DFT results

At the SevenNet-0 (machine-learned potential) level, the (100) face of cementite (Fe3C) [Pnma] (7.5-Å-thick slab) shows a specific surface energy of 2.9 J/m².

According to PBE, the thortveitite-type In2Si2O7(110) surface (10.4-Å-thick slab) (remark: doubtful: it includes the strain energy of another functional's geometry) has a specific surface energy of 0.7 J/m².

At the MACE-MPA-0 (machine-learned potential) level, the TiZr3N2(010) surface [Amm2] (15.4-Å-thick slab) shows a specific surface energy of 1.9 J/m².

According to SevenNet-0 (machine-learned potential), the Sc2O3(0001) surface [P-3m1] (5.6-Å-thick slab) has a specific surface energy of 0.4 J/m².

At the PBEsol level, the face-centered cubic Cu(111) surface (4.2-Å-thick slab) shows a specific surface energy of 2.1 J/m². In experiments on Cu (Fm-3m), the mean surface energy is 1.72 J/m² (solid at melting point).

According to LDA, the (100) surface of Ag2In5 [C2/m] (10.0 Å film) (remark: doubtful: it includes the strain energy of another functional's geometry) has a specific surface energy of 0.5 J/m².

At the LDA level, the VN(10-10) surface [P63/mmc] (9.5-Å-thick slab) (remark: doubtful: it includes the strain energy of another functional's geometry) shows a specific surface energy of 2.5 J/m².

At the PBEsol level, the ZnCdO2(11-20) surface [P3m1] (6.9-Å-thick slab) (remark: doubtful: it includes the strain energy of another functional's geometry) shows a specific surface energy of 0.9 J/m².

At the PBE level, the ZnSiN2(11-20) surface [R-3m] (8.5-Å-thick slab) (remark: doubtful: it includes the strain energy of another functional's geometry) shows a specific surface energy of 1.4 J/m².

At the LDA level, the (100) surface of Li3PS4 [I-42m] (14.0 Å film) (remark: doubtful: it includes the strain energy of another functional's geometry) shows a specific surface energy of 0.6 J/m².

At the PBEsol level, the α-quartz GeO2(0001) surface [P3221] (5.7-Å-thick slab) shows a specific surface energy of 1.7 J/m².

At the r2SCAN level, the PbAg(110) surface [Pm-3m] (12.9-Å-thick slab) (remark: doubtful: it includes the strain energy of another functional's geometry) shows a specific surface energy of 0.5 J/m².

At the PBE level, the (110) surface of TiNbCN [P4/mmm] (4.3 Å film) (remark: doubtful: it includes the strain energy of another functional's geometry) shows a specific surface energy of 1.5 J/m².

At the MACE-MPA-0 (machine-learned potential) level, the (111) surface of vacancy-ordered double perovskite Cs2TeCl6 [Fm-3m] (12.1 Å film) shows a specific surface energy of 0.1 J/m².

According to rSCAN, the (001) surface of Au [Fm-3m] (6.2 Å film) (remark: doubtful: it includes the strain energy of another functional's geometry) has a specific surface energy of 1.1 J/m². In the lab, Au (Fm-3m) shows a mean surface energy of 1.39 J/m² (polycrystal).

At the PBE level, the zincblende NbN(110) surface (16.8-Å-thick slab) shows a specific surface energy of 0.3 J/m².